Simulation summary

Task: estimate the DFT-PBEsol result for BaAu2HfTe4 [I222, No. 23].
Answer: hole effective mass (harmonic mean over directions) 0.324 m0

Task: estimate the HLE16 result for zircon-type LuVO4 [I41/amd] (remark: doubtful).
Answer: hole effective mass (harmonic mean over directions) 5.319 m0

Task: estimate the DFT-r2SCAN result for ordered Hf0.5Zr0.5GeO4 [P-42m, No. 111] (remark: doubtful).
Answer: hole effective mass (harmonic mean over directions) 1.601 m0

Task: estimate the DFT-r2SCAN result for ordered AlP0.625As0.375 [Pm, No. 6].
Answer: hole effective mass (harmonic mean over directions) 0.346 m0 and E − E(Amm2 order, 38% unlike pairs) -0.260 meV/atom